According to r2SCAN ΔSCF on r2SCAN+rVV10 geometries, a surface Ir atom (bonded to 9 Ir, and to N of the adsorbate; 0.2 Å above the adsorbate-free surface's top heavy atom; one of 2 alike) beside intact adsorbed Hf(NMe2)4 on adsorbate-free Ir(111) (at a coverage of 0.98/nm²) (remark: its lab check passed, but had no case like this) has an Ir 4f7/2 binding energy (referenced to the Fermi level, calibrated to one measured line) of 60.69 eV, an Ir 4f7/2 CLS relative to the substrate component of -0.12 eV, an initial-state contribution to the substrate-referenced iridium 4f7/2 binding-energy shift of -0.22 eV and a final-state (screening) contribution to the Ir 4f7/2 binding energy shift from the substrate line of 0.10 eV.